4H-SiC, Ag(Si) defect, 4H crystal, h site of the Si sublattice, uncharged defect, spin 2S = 3
functional: HSE06 (partly with r2SCAN force constants) + T-matrix
remark: not checked against measurements; leaves out scattering by the defect's spin or reorientation; from a small supercell, whose images affect the defect strongly
resonance frequency for phonon scattering: 3.8 THz